First-principles data

According to r2SCAN on HSE06 geometries, the H-Cl pair (H_i–Cl_C) in 4H-silicon carbide in P6_3mc (4H polytype, charge -1, spin 1/2, on the hexagonal site of C, about C1 symmetry, nucleus: Cl with 3 Si at 2.15 to 2.47 Å, part of the defect, 2.47 Å from the atom with the most spin) (remark: the isotropic part lacks core polarization; in a test radical the isotropic part was over 25% off the all-electron value) has an isotropic part of the ³⁵Cl hyperfine interaction of 17.6 MHz and an axial part b of the chlorine-35 hyperfine interaction (where A∥ = a + 2b) of 2.53 MHz.

According to PBE0-D3(BJ)//ωB97X-D3(BJ), the gas-phase dissociation CF2Cl2 → CFCl2 + F (remark: not checked against measurements) has a bond dissociation energy D_0 of 4.73 eV.